Computed values

Compound, Symmetry, Method, E_f [eV atom⁻¹], experiment
paraelectric potassium selenate, -, r²SCAN, -1.55, "formation enthalpy -1110 kJ/mol, or -1.643 eV/atom (298 K)"
Bi2GeS4, R-3m, rev-vdW-DF2, -0.36, -
Ba3SnRuO7, "Cmcm, #63", r²SCAN, -2.35, -
SrPd3Si, "P4/nmm, #129", r²SCAN, -0.72, -
Sc2Pd5Al, "Pbam, #55", r²SCAN, -0.93, -
silicon monotelluride (SiTe), "R-3m, #166", r2SCAN+rVV10, 0.05, -
SrP, "P-62m, #189", HSE, -1.17, -
CdGaAlTe4, I-4, r²SCAN, -0.53, -